Simulation summary

InGa₂AlP₄ (Pmm2) | HSE | calculated VBM–CBM gap: 2.14 eV
ordered GaP₀.₇₅As₀.₂₅ (P-43m) | PBEsol+D3 | volume per atom: 20.9 A^3/atom
CuSnSeS2 (C2/m) | rVV10 | min. optical phonon freq. at Γ (imag. as negative): 36.90 cm⁻¹
V₄CrFe (P4/mmm), +2% (001) biaxial strain, out-of-plane dimension fixed | LDA | average DOS within approximately ±0.2 eV of the Fermi level: 0.703 states/eV per atom | strain-induced change in total energy: 16.26 meV/atom | mean in-plane stress (negative in compression): 10.84 GPa
ScSnIO₆ (P312), (0001) in-plane biaxial strain of -1.2% | HISS | calculated VBM–CBM gap: 2.65 eV
Rh₂PtNiAl₄ (R-3m) | GGA-PBEsol | min. optical phonon freq. at Γ (imag. as negative): 99.19 cm⁻¹
Nb (Fddd) | HISS | calculated VBM–CBM gap: 0.00 eV [experimental value: Nb (phase not stated): band gap 0 eV (a metal, no gap)]
B2 CoFe (Pm-3m) | GGA-PBEsol | average DOS within approximately ±0.4 eV of the Fermi level: 0.876 states/eV per atom | degree of spin polarisation around E_F: -64.41 % | max. atomic spin moment m_s: 2.725 Bohr magnetons [experimental value: ordered moment 2.9 μB (for Fe, ordered alloy, neutron diffraction and magnetometer)]
NiRe₂O₈ (P-3m1), (0001) in-plane biaxial strain of +2% | rVV10 | net spin moment: 0.18 μB per atom
Ga₃AlN₃P (P3m1) | LDA | heat of formation: -0.62 eV/atom
Sr2Ir2ZnCd3 (Pm) | r²SCAN | heat of formation: -0.21 eV/atom
SrCu₂ (I4₁/amd) | PET-MAD-S 1.6 (machine-learned potential) | B_0: 55 GPa
ordered Mg₀.₇₅Zn₀.₂₅Te (I-42m) | HSE | calculated VBM–CBM gap: 2.92 eV
layered LiCoO₂ (R-3m), [1-100] axis strained uniaxially by +1.2% | PBEsol+U | calculated VBM–CBM gap: 2.75 eV
Cr2FeCoAl8 (I4/mmm) | GGA-PBEsol (remark: not the ground state) | net spin moment: 0.36 μB per atom
Na₂MnSnSe₄ (I-4) | PBEsol+DMFT | calculated VBM–CBM gap: 1.57 eV